Simulation summary

[GGA-PBEsol] ZrSi5C6 in P3m1: volume = 11.2 Å³ per atom
[GGA-PBEsol] KLaTi2O6 in Amm2: volume = 11.8 Å³ per atom